- CSe$_{2}$ in P4$_{2}$/mnm, at 0.5 GPa: LDA (remark: without LO-TO splitting) highest Γ-point phonon frequency 1302 cm-1